Calculated properties

Within rev-vdW-DF2, CH3C_ads → CH2C_ads + H_ads on silicon-terminated NiSi2(111) (remark: this method missed its lab check) is found to have an E_TS − E_IS, with the adsorbed reactant as initial state of 0.97 eV.
Within transition-state theory on r²SCAN+rVV10, the reaction Si(nPr)Cl3 → SiC3H7* + Cl* + Cl* + Cl* (in which further bonds part too; Si(nPr)Cl3 = trichloro(propyl)silane) on bare Mo(110) (1.12 nm² cell, gas at 10 Pa) (remark: this method missed its lab check on sticking probabilities; an upper limit; no saddle was found) is found to have a log10 of the reactive sticking coefficient at 250 °C of 0.0.
the product complex of the gas-phase protolysis WOF4 + HCl → WOClF3 + HF (singlet) was studied in ωB97X-D3(BJ), where its molar entropy at 298 K and 1 bar referenced to the isolated reactants equals -116.8 J/(mol K) and its net Hirshfeld charge on the first reactant moiety equals -0.08 e.
Hf0.5Zr0.5O2 in the polar orthorhombic Pca2_1 structure with Y replacing 12.5% and Ti replacing 6.25% of the cations, charge-balanced by vacancies on 3.12% of the O sites (no applied stress, one SQS realization with cell contents Hf13Zr13Y4Ti2O62) was studied in r²SCAN+rVV10, where its ECN(Ti) equals 5.4, its average length of bonds to Ti equals 1.958 Å, its ECN(O) equals 3.3 and its average length of bonds to O equals 2.131 Å.
the gas-phase reaction MoCl4(OH) → MoCl3(OH) + Cl was studied in a collision-limit estimate on ωB97M-V//PBE0-D3(BJ) (remark: not checked against measurements), where its upper bound on log10(k∞/s⁻¹) at 200 °C equals -4.9, its upper bound on log10(k∞/s⁻¹) at 300 °C equals -1.1 and its upper bound on log10(k∞/s⁻¹) at 400 °C equals 1.6.
The etch step (*O)2SiF2 + PF5(g) → (*O)SiF3 + *OPF4 (PF5 breaking the Si-O back bond; once the site has reacted with 1 HF) on OH-functionalized amorphous SiO2 at 4.1 OH/nm² (Si site with initial bond lengths Si-F 1.57, 1.58 Å and Si-O 1.59, 1.61 Å, breaking the 1.59 Å bond, 1.45 nm² cell) was studied in RPBE//r²SCAN+rVV10 (remark: r2SCAN+rVV10 missed its lab check on barriers; one patch of a glass that a learned potential made; one site of one small amorphous model; the surface is metastable, as it has a lower form), where its ΔE‡ relative to the adsorbed reactants equals 1.56 eV, its barrier height relative to the separated reactants equals 1.87 eV, its ΔE‡_rev equals 1.80 eV and its overall reaction barrier, taken as the greatest climb from any state to one after it equals 1.87 eV.
Mo(CO)6 adsorbed on a full inhibitor layer of aniline (bound by aniline + OH* → C6H6N* + H2O; 4.5 per nm²), less one molecule per cell, on a-Al2O3 with an OH site density of 7.2 sites/nm² (surface cell area 1.11 nm², p = 10 Pa) was studied in transition-state theory on r²SCAN+rVV10 (remark: not checked against measurements; one patch of a glass that a learned potential made; the slab has a lower form; with estimated vibrations), where its log10 of the fractional coverage of physisorbed or chemisorbed intact molecules in equilibrium with the gas at 250 °C, not counting reactions equals -8.8.
A Zr vacancy in zircon (ZrSiO4) (charge -4, atom: Si with 4 O at 1.58 to 1.66 Å, 3.0 Å from the defect) was studied in DFT (r2SCAN), where its net Bader charge on Si in the ground state equals 3.19 e and its change in Si Bader charge relative to the perfect crystal equals 0.00 e.
Ni replacing In in c-indium(III) oxide (charge 0, spin 1/2, on the In site with 6 O at a mean 2.18 Å, about Ci symmetry, nucleus: Ni with 6 O at 1.96 to 2.18 Å, part of the defect and with the most spin) was studied in PBEsol on HSE06 geometries (remark: transition-metal guests' couplings missed their lab check; much of the isotropic part may be the PAW potential's error; the orbital term is left out, and may be large), where its ⁶¹Ni isotropic hyperfine coupling constant a_iso equals 23.1 MHz.
A Cl atom (in Cl2HMoO2; bonded to Mo; one of 2 alike) of reacted MoO2Cl2 (turned into Cl2HMoO2 (with H from the slab, on Si)) on Si(110) with a full monolayer of H, one bound to each top Si atom (adsorbate coverage of 0.80 per nm²) was studied in r²SCAN on r²SCAN+rVV10 geometries (remark: other products may be lower), where its net Bader charge of the chlorine atom in the ground state equals -0.47 e and its difference between the highest and lowest initial-state Cl 2p3/2 shifts of like atoms equals 0.06 eV.
W4 cluster on Ag(111) (putative global minimum, unreacted with the surface) was studied in r²SCAN+rVV10 (remark: this method missed its lab check), where its average adatom–adatom binding energy per atom of the cluster, isolated-adatom reference (positive = attractive) equals 2.64 eV, its energy per atom above the bulk-metal reference equals 3.37 eV, its energy released per atom on forming the adsorbed cluster from free gas-phase atoms (positive if exothermic) equals 4.98 eV and its energy cost of dividing into two surface-bound clusters with 2 and 2 atoms equals 4.22 eV.
Within r²SCAN+rVV10, (diisopropylamino)silane adsorbed on a full inhibitor layer of butanethiol (bound by BuSH → C4H9S* + ½ H2; 6.1 per nm²), less one molecule per cell, on bare Cu(111) (1.48 nm² cell) (remark: not checked against measurements) is found to have an E_ads of the molecule (negative = bound) of -0.54 eV.